## Heusler InPd2Gd
r2SCAN results
nearest-neighbour bond length d(Gd–Pd): 2.94 angstrom
nearest-neighbour bond length d(Pd–In): 2.94 angstrom

## Tl3RbCs2Br6 [C2/m]
r2SCAN+rVV10 results
nearest-neighbour bond length d(Tl–Br): 3.29 angstrom
nearest-neighbour bond length d(Rb–Br): 3.40 angstrom
nearest-neighbour bond length d(Cs–Br): 3.54 angstrom